First-principles data

We ran r²SCAN on Co6MgGe6 in Immm and found that its mean interband ε2 from 800 to 2500 nm is 20. When SrIrGa4 in Cmcm is calculated with r²SCAN, the mean Bader charge (Sr) is 1.32 e, the mean Bader charge (Ir) is -1.48 e and the mean Bader charge (Ga) is 0.04 e.